Simulation summary

compound	space group	system	method	remark	result
S	P3221	at 1.5 GPa	GLLB-SC	-	hole mass (harmonic mean over directions) 1.513 m_e
CsPCl6	F-43m	-	r2SCAN	doubtful	hole mass (harmonic mean over directions) 2.885 m_e
InBiF6	R-3	-	PBEsol	doubtful: it relaxed to a cell whose proportions differ from the given one's by over 8%	hole mass (harmonic mean over directions) 1.312 m_e; shear modulus (Hill average) 12.51 GPa; Young's modulus (Hill average) 26.26 GPa; elastic constant C11 22.95 GPa; elastic constant C12 -7.90 GPa
ZnMg4S5	R3m	+1.5% uniaxial strain along [11-20]	LDA	-	hole mass (harmonic mean over directions) 0.642 m_e
PbSnS2	Amm2	-0.5% biaxial strain in the (001) plane	rVV10	-	hole mass (harmonic mean over directions) 0.224 m_e; energy relative to the unstrained cell 0.493 meV/atom; mean in-plane stress, positive in tension -0.611 GPa
HgPb3SSe3	Cm	-	r2SCAN	-	hole mass (harmonic mean over directions) 0.332 m_e; shear modulus (Hill average) 16.22 GPa; Young's modulus (Hill average) 40.84 GPa; Poisson's ratio (Hill average) 0.259; longitudinal speed of sound in a polycrystal 2.539 km/s
C5H4P2O3Te2	P-1	-	r²SCAN+D3(BJ)	-	hole mass (harmonic mean over directions) 1.271 m_e
TaRbCl6	Cmme	at 2.5 GPa	optB88-vdW	-	hole mass (harmonic mean over directions) 2.533 m_e
rocksalt MgS	Fm-3m	-	PBEsol	-	hole mass (harmonic mean over directions) 0.484 m_e
Pb2Mg2SSe3	P4mm	+1.5% biaxial strain in the (110) plane	PBEsol	-	hole mass (harmonic mean over directions) 0.273 m_e; energy relative to the unstrained cell 4.145 meV/atom; mean in-plane stress, positive in tension 1.874 GPa
Hf4O4TeS3	Pmm2	-	r²SCAN+D3(BJ)	-	hole mass (harmonic mean over directions) 0.513 m_e
Ca3PbO4	Pm-3m	-	PBEsol+D3	-	hole mass (harmonic mean over directions) 0.103 m_e; shear modulus (Hill average) 66.69 GPa; Young's modulus (Hill average) 167.3 GPa; elastic constant C11 222.6 GPa; elastic constant C12 59.20 GPa
CH4N2S	P21/c	at 8 GPa	HISS	doubtful	hole mass (harmonic mean over directions) 1.398 m_e
AlFeNaH6	P312	+1.5% biaxial strain in the (0001) plane, other dimensions held	WC	doubtful	hole mass (harmonic mean over directions) 6.570 m_e
PtZr2S6	C2/m	at 6 GPa	r²SCAN+D3(BJ)	-	hole mass (harmonic mean over directions) 0.478 m_e
C10H14O4Pt	P-1	at 6 GPa	mBJ	doubtful	hole mass (harmonic mean over directions) 1.681 m_e